Calculated properties

| Crystal | Symmetry | System | experimental value | Theory | Remark | Result |
|---|---|---|---|---|---|---|
| tetragonal Y4RuNi3 | I4/mmm | - | - | PBEsol | - | heat of formation -0.34 eV atom⁻¹ |
| orthorhombic Ca2PtAu | Amm2 | - | - | CHGNet 0.3.0 (machine-learned potential) | - | lowest zone-center optical phonon frequency (negative if imaginary) 45.29 cm-1 |
| tetragonal NaLiRaSnSe4 | I-4 | - | - | rSCAN | - | average volume per atom 29.5 Å^3/atom |
| rhombohedral GaIn4AsBi4 | R3m | - | - | PBEsol | - | mean density of states in a window of roughly ±0.2 eV centred on EF 0.167 states/eV per atom |
| tetragonal Rb3RhO4 | I4/mmm | - | - | MACE-MPA-0 (machine-learned potential) | - | average volume per atom 20.6 Å^3/atom |
| trigonal Ti3Sn2S3Se7 | P3m1 | - | - | HSE06 | - | theoretical min. direct gap 0.949 eV |
| orthorhombic Sc3Hf2TaIr6 | Cmmm | - | - | r2SCAN | - | average volume per atom 16.8 Å^3/atom |
| Ta2CrS6 | P-31m | - | - | r²SCAN+D3(BJ) | - | magnetic moment per atom 0.22 μB per atom |
| tetragonal AlCrNi2C | P4/mmm | - | - | HSE06 | - | average volume per atom 11.0 Å^3/atom |
| tetragonal Zn2GeO4 | I-42d | at p = 2.5 GPa | Zn2GeO4 (R-3) at ambient pressure: band gap 4.68 eV | DD-r²SCANH | - | theoretical min. direct gap 5.048 eV |
| Sn3S2Te | Immm | - | - | r²SCAN-L | - | theoretical bandgap 0.00 eV |
| orthorhombic Zn5CuSiO8 | Immm | - | - | SevenNet-0 (machine-learned potential) | - | average volume per atom 10.4 Å^3/atom |
| monoclinic Ba2Mg4PdPt | Pm | - | - | PBEsol | - | heat of formation -0.49 eV atom⁻¹ |
| Zr3Se | Cmcm | - | - | PBEsol | - | mean density of states in a window of roughly ±0.2 eV centred on EF 0.627 states/eV per atom; Hill-averaged shear modulus GH 53.81 GPa; isotropic Young's modulus in the Voigt–Reuss–Hill (VRH) scheme 140.8 GPa; Poisson's ratio from the Hill-averaged bulk and shear moduli 0.308; longitudinal acoustic velocity (polycrystalline average) 5.154 km s⁻¹; transverse wave speed cT in a polycrystalline solid 2.716 km s⁻¹ |
| C2F4 | P21/c | at 2 GPa | - | DD-PBE0 | - | theoretical min. direct gap 9.699 eV |
| tetragonal Sr2Ni4Si3 | I-4m2 | - | - | PBEsol | - | average volume per atom 17.2 Å^3/atom |
| rhombohedral MgLa2MnO6 | R-3 | - | - | PBEsol | - | average volume per atom 11.4 Å^3/atom |
| wurtzite MgSe | P63mc | -0.75% uniaxial strain along [1-100] | unstrained MgSe (zinc blende, F-43m): band gap 4.05 eV (300 K) | GW (G0W0@PBE) | - | theoretical min. direct gap 4.167 eV |
| monoclinic Cd2SnGeP2Bi2 | C2 | - | - | PBEsol | - | average volume per atom 28.9 Å^3/atom |
| monoclinic LiLu2RuO6 | C2/m | - | - | HSE06 | - | highest spin moment of any atom 2.170 μ_B |
| TlScO2 | Ima2 | - | - | HSE06 | - | theoretical bandgap 3.60 eV |
| orthorhombic BaZnAlGa2 | Imm2 | - | - | PBEsol | - | average volume per atom 21.5 Å^3/atom |
| orthorhombic CSe2 | Cmce | at p = 2 GPa | - | PET-MAD-S 1.6+D3(BJ) (machine-learned potential) | - | average volume per atom 24.0 Å^3/atom |
| triclinic C10H10Cl2ZnN6O2 | P-1 | - | - | r²SCAN+D3(BJ) | doubtful | electron effective mass m* 4.59 m₀ |